{"formula": "Nb3K2Br9", "sg": "#12", "xc": "r²SCAN+rVV10", "electron density of states mass [m_e]": 5.0, "effective density of conduction states at 300 K [per cm³]": 2.8e+20, "distance to the next conduction band [eV]": 0.00, "hole mass [m_e]": 5.6, "hole density of states mass [m_e]": 5.3, "effective density of valence states at 300 K [per cm³]": 3.1e+20}
{"formula": "Ga6Sc2Ca", "sg": "#191", "xc": "r2SCAN meta-GGA", "absorption of a small sphere in water (400 to 700 nm) [μm²/μm³]": 13, "absorption of a small sphere in water (700 to 1350 nm) [μm²/μm³]": 5.2}
{"formula": "Al19Co6Pr2", "sg": "#12", "xc": "r2SCAN meta-GGA", "mean Bader basin volume (Pr) [Å³]": 20.5, "mean Bader basin volume (Co) [Å³]": 29.6, "mean Bader basin volume (Al) [Å³]": 10.5}
{"formula": "Pu2LiKCl8", "sg": "#10", "xc": "HSE06 hybrid DFT", "calculated least direct gap [eV]": 3.65}